First-principles data

crystal; space group; case; functional; remark; result
Hf1 N1 Ti1; No. 12; neutral Hf self-interstitial (Hf_i), 36-atom simulation cell; SOGGA11; -; density of electronic states g(E) within roughly 0.4 eV on either side of the Fermi level 0.654 states/eV per atom
Fe2 Ni1 Te2; No. 72; sheet, 2-layer-thick film; PBEsol+DMFT; -; "largest long-lived d-shell local moment in the paramagnetic state 2.392 Bohr magnetons; max. d-shell μ_inst 2.658 Bohr magnetons"
As1 F2 P1 Sr2; No. 6; -; r²SCAN+D3(BJ); -; "density of electronic states g(E) within roughly 0.4 eV on either side of the Fermi level 0.149 states/eV per atom; enthalpy of mixing ΔH_mix from the Cmcm end members SrAsF and SrPF 8.868 meV atom⁻¹"
Ca1 Mg1 P2 Se1 Te5; No. 1; -; HSE06+D3; -; "mass density 4.507 g/cm³; nearest-neighbor distance averaged over all atoms 2.461 Å; cell parameter a 6.981 Å; lattice constant b 7.025 Å; unit-cell parameter c 8.256 Å; average distance from Se to the nearest atom 2.206 Å"
Pt3Cu4Al; R3m; (11-20) surface, 6.8 Å film; r2SCAN; -; density of electronic states g(E) within roughly 0.2 eV on either side of the Fermi level 0.619 states/eV per atom
Er1 Ni2 P2; No. 139; Ni-site Zn (Zn_Ni), 25% Zn substitution; PBEsol; -; "density of electronic states g(E) within roughly 0.4 eV on either side of the Fermi level 1.125 states/eV per atom; electron spin polarization in an energy window around EF -72.99 %; net magnetic moment of the simulation cell (spin only) 4.784 Bohr magnetons; maximum atom-resolved spin moment 2.461 Bohr magnetons"
LaAu2Ag2; I4/mmm; (101) surface, 11.5 Å film; r2SCAN; -; "nearest-neighbor distance averaged over all atoms 2.846 Å; separation of the film's two opposite outermost atomic planes 10.41 Å; shortest interatomic distance 2.763 Å"
In2AsSb; Pmc21; (110) surface, 7.7 Å film; r²SCAN+SOC; doubtful: it includes the strain energy of another functional's geometry; surface energy 0.42 J m⁻²